First-principles data

formula, system, theory, remark, apparent activation energy relative to the gas-phase reactant [eV]
surface reaction HCOOH_ads → HCOO_ads + H_ads on Mo(110) with 10.7 × 10¹⁴ cm⁻² of preadsorbed O, cell cross-section 1.12 nm^2, RPBE//rev-vdW-DF2, "the layer has a lower arrangement that the search missed; counts from the reactant's rearranged layer; the top may be too high, as its layer is in a higher form than the reactant's; any barrier to entering the layer is left out", 0.90
reaction RuCp2* → Ru(cyclo[CCHCHCHCH])(Cp)* + H* on Ru(0001) precovered with 7.5 H per nm², cell cross-section 1.59 nm^2, r2SCAN+rVV10//rev-vdW-DF2, the same calculation in rev-vdW-DF2 missed its lab check on clean surfaces' barriers; any barrier to entering the layer is left out, -1.14